Simulation summary

PBEsol+D3(BJ) run on BaMgZn₂Al₂ (space group P3̄m1) finished: average volume per atom = 21 A^3/atom
PBEsol+DMFT run on CoMn₃Ni₄ (space group P4/mmm) (remark: not the ground state) finished: maximum PM-phase persistent d-shell moment = 2.289 Bohr magnetons, largest instantaneous d-shell moment m_inst = 2.869 Bohr magnetons
DFT (r2SCAN) run on WSi2C3 (space group Imm2), +1.5% uniaxial strain along [001] finished: DOS within ~0.2 eV of EF = 0.362 states/eV per atom, strain energy per atom = 2.007 meV/atom, σ_uniaxial (tensile > 0) = 3.733 GPa
DFT (LDA) run on GeBiTe₃ (space group R3̄) finished: average volume per atom = 32 A^3/atom